GaIn$_2$As$_3$ (Cmcm, No. 63), 6 GPa; WC; calculated bandgap: 0.00 eV
ordered MoReS$_{3.5}$Se$_{0.5}$ (P3m1, No. 156); r2SCAN+rVV10; D(E) averaged from about 0.4 eV below to about 0.4 eV above E$_F$: 0.393 states/eV per atom
Fe$_2$CoPd (P4/mmm, No. 123), biaxial ε$_∥$ = -3%, (001) plane; PBEsol; D(E) averaged from about 0.2 eV below to about 0.2 eV above E$_F$: 0.879 states/eV per atom; average band velocity magnitude at E$_F$: 3.091 10⁵ m/s; near-E$_F$ spin polarization: -61.81 %; largest local spin magnetic moment μ$_{spin}$: 2.821 Bohr magnetons
NiFe (R-3m, No. 166); MACE-MPA-0 (machine-learned potential); formation energy: 0.02 eV/atom
BaAl$_2$HfO$_6$ (R32, No. 155); r2SCAN; lattice parameter a: 5.339 Å; unit-cell parameter c: 13.14 Å; calculated density: 7.153 g/cm^3; average nearest-neighbor distance ⟨d$_{NN}$⟩: 1.993 Å
Ta2Si4C5 (R-3m); rVV10; cell volume per atom: 11.6 Å3/atom
BaFe$_2$S$_4$ (I4/m, No. 87), [001] axis strained uniaxially by -0.5%; PBE; cell volume per atom: 20.9 Å3/atom
nickel oxide (F-43m, No. 216); rSCAN; D(E) averaged from about 0.2 eV below to about 0.2 eV above E$_F$: 0.737 states/eV per atom; average band velocity magnitude at E$_F$: 2.038 10⁵ m/s; near-E$_F$ spin polarization: -99.98 %; largest local spin magnetic moment μ$_{spin}$: 1.629 Bohr magnetons [measured: NiO (NaCl type): ordered moment = 1.8 μB (for Ni, low temperature, neutron diffraction)]